1. low-density amorphous InGaZnO4 (5.24 g/cm³), Zn atom (neighbours O at 1.81, 1.85 and 1.97 Å; nearest metal Ga at 2.89 Å; 2.44 Å from the defect) at an O vacancy (charge +2; the missing O was bonded to 2 In and 2 Zn; nearest metals In at 2.4 Å, Zn at 2.4 Å, Zn at 2.5 Å, In at 2.7 Å and Ga at 3.4 Å): HSE06 on r2SCAN geometries (remark: such values missed their lab check; a learned potential made the glass) nuclear quadrupole coupling constant C_Q of ⁶⁷Zn 55.9 MHz, quadrupole asymmetry parameter η 0.77